Simulation summary

According to DFT-PBEsol, Rh₃Ru₅ in P2/m, No. 10 has a density of states within about 0.4 eV of the Fermi level of 1.034 states/eV per atom.

According to HSEsol, NbRuP in Pnma, No. 62 has a density of states within about 0.4 eV of the Fermi level of 0.235 states/eV per atom.

At the optB88-vdW level, LaYAgAl in F4̄3m, No. 216 shows a density of states within about 0.4 eV of the Fermi level of 0.927 states/eV per atom.

At the DFT (r2SCAN) level, Sc₃TiNi₂Pd₂ in F222, No. 22 shows a density of states within about 0.4 eV of the Fermi level of 0.798 states/eV per atom.

At the hybrid DFT (HSE06) level, CoNiSi in Pnma, No. 62 shows a density of states within about 0.4 eV of the Fermi level of 0.520 states/eV per atom.

At the DFT-PBEsol level, Ga substituting for In (GaIn) in Ti₂InN MAX phase (1-in-8 replacement) shows a density of states within about 0.4 eV of the Fermi level of 0.508 states/eV per atom.

At the DFT (r2SCAN) level, B₃InSb₃As in Pmm2, No. 25 shows a density of states within about 0.4 eV of the Fermi level of 0.147 states/eV per atom.

According to DFT (r2SCAN), Hf substituting for Ta (HfTa) in Ta₂Si in I4/mcm, No. 140 (1-in-16 replacement) has a density of states within about 0.4 eV of the Fermi level of 0.535 states/eV per atom.

At the hybrid DFT (HSE06) level, a neutral Al vacancy in Zr3PdNiCuAl3 in P-6 (27-atom cell) shows a density of states within about 0.4 eV of the Fermi level of 0.503 states/eV per atom.

At the DFT-PBEsol level, Ti substituting for Zr (TiZr) in HfZr₂NbN₄ in P4/mmm, No. 123 (1-in-8 replacement) shows a density of states within about 0.4 eV of the Fermi level of 0.336 states/eV per atom.

At the MS1 level, Cd₂SeTe in P4/nmm, No. 129 shows a density of states within about 0.4 eV of the Fermi level of 0.307 states/eV per atom.

At the DFT (r2SCAN) level, Os substituting for Ir (OsIr) in MoIrO₆ in P4/mnc, No. 128 (1-in-4 replacement) shows a density of states within about 0.4 eV of the Fermi level of 0.341 states/eV per atom.

At the DFT (LDA) level, Sc substituting for Ca (next to 4 Ag and 4 Zn) in Ca3Ag2Zn in P4/mmm (1 in 12) shows a density of states within about 0.4 eV of the Fermi level of 0.685 states/eV per atom.

According to DFT (r2SCAN), Sr₂Zn₄AlGe₃ in P4̄m2, No. 115 has a density of states within about 0.4 eV of the Fermi level of 0.210 states/eV per atom.

At the HSEsol level, Sc substituting for Ti (ScTi) in Zr₂TiSi₂ in P4/mbm, No. 127 (1-in-6 replacement) shows a density of states within about 0.4 eV of the Fermi level of 0.633 states/eV per atom.

According to DFT-PBEsol, a neutral Se-on-Zr antisite in WC-type ZrSe in P-6m2 (54-atom cell) has a density of states within about 0.4 eV of the Fermi level of 0.281 states/eV per atom.